Computed values

Task: estimate the r2SCAN+rVV10 result for a surface O atom (bonded to Zn, and to Ta of the adsorbate; accepting an H bond from O; level with the adsorbate-free surface's top heavy atom) beside the adsorbed product of the step O-H* + Ta(NMe2)5 → O-Ta(NMe2)4* + HNMe2 on hydroxylated ZnO(10-10) surface of wurtzite with 3.0 terminal OH, 3.0 bridging OH and 3.0 H2O molecules per nm² (coverage 0.75 per nm²) (remark: the product may have lower forms).
Answer: d(O–Zn) 1.91 angstrom, O(surface)-Ta(adsorbate) bond distance 1.84 angstrom and H···A contact length of the accepted hydrogen bond (D = O) 1.81 angstrom